Calculated properties

Compound	Space group	System	Functional	Remark	Result	expt.
Nb4Ta3Hf	P4/mmm	-	DFT (PBEsol)	-	phonon-limited resistivity at 300 K 28.5 μΩ cm	-
zinc-blende MnO	-	-	HISS	doubtful	calculated band gap 1.19 eV	MnO (manganosite, Fm-3m): band gap = 3.6 eV
In2PBi	I-42d	-	DFT (PBEsol)	-	highest zone-centre vibration of the computed cell 299.5 cm⁻¹	-
Ta5ZrCN2	P3m1	-	HSE06 hybrid DFT	doubtful: it includes the strain energy of another functional's geometry	formation energy -0.96 eV/atom	-
Al2In2Sc3N7	R-3m	under biaxial strain of +2% in the (0001) plane, other dimensions fixed	DFT (PBEsol)	-	lowest optical phonon at the zone centre (negative if imaginary) 69.72 cm⁻¹	-
Mg6S5Se	P-3m1	-	r2SCAN meta-GGA	-	hole mass (harmonic mean over directions) 0.549 m_e	-
CsRbV2N4	F-43m	-	DFT (PBEsol)	doubtful	hole mass (harmonic mean over directions) 0.252 m_e	-
SnGe3	Cm	-	optB88-vdW	doubtful: it includes the strain energy of another functional's geometry	formation energy 0.04 eV/atom	-